DFT results

| compound | case | method | remark | log10 of the site-normalised net rate (s⁻¹) at 150 °C, parallel reactions not considered | log10 of the site-normalised net rate (s⁻¹) at 250 °C, parallel reactions not considered | log10 of the site-normalised net rate (s⁻¹) at 350 °C, parallel reactions not considered | log10 of the site-normalised net rate (s⁻¹) at 450 °C, parallel reactions not considered |
|---|---|---|---|---|---|---|---|
| amorphous HfO2 with 6.7 OH per nm², carrying the product of O-H* + MoO2Br2 → O-MoO2Br* + HBr | reaction MoO2Br* + H2 → MoHO2* + HBr, 1.19 nm² cell, gas at 10 Pa | transition-state theory on HSE06-D3(BJ)//r2SCAN+rVV10 | not checked against measurements; one patch of a glass that a learned potential made | -11.3 | -8.6 | -6.8 | -5.6 |